Computed values

Crystal	Symmetry	System	observed	Theory	Ionization potential [eV]
Ge3Sn	P-3m1	(10-10) surface, 10.8 Å film, hydrogen-capped	-	HSE	4.66
SnF2 (tin(II) fluoride)	#225	(1 1 1)-oriented surface, film 13.4 angstroms in thickness	-	HSE06@PBE	6.28
GaPO4	I-4	(100) surface, 4.9 Å film	-	r²SCAN	8.58
Al2Ga3AsSb4	#8	(0 1 0)-oriented surface, film 8.6 angstroms in thickness	-	SCAN	4.88
Zn2CuAs2O8	#2	(0 0 1)-oriented surface, film 6.3 angstroms in thickness	-	GGA-PBEsol	7.29
AlGa4Sb5	#160	(11-20)-oriented surface, film 6.6 angstroms in thickness	-	r2SCAN+D3(BJ)	4.86
zinc-blende beryllium sulphide	#216	(1 1 0)-oriented surface, film 10.3 angstroms in thickness	-	GGA-PBE	6.51
Ga3AsSb2	Imm2	(100) surface, 4.3 Å film	-	LDA	5.04
2H-tin(IV) sulfide	-	two-dimensional (2D) nanosheet, 4-layer slab	SnS2 (P-3m1): ionisation energy 6.54 eV	LDA	6.79
Mg2SnO4 (magnesium orthostannate)	#55	(1 0 0)-oriented surface, film 7.8 angstroms in thickness	-	GGA-PBEsol	6.54
Cd2SeTe	#156	(11-20)-oriented surface, film 4.5 angstroms in thickness	-	RPBE	5.64
HfTiO4	P2/c	(001) surface, 7.6 Å film	-	HSEsol	7.11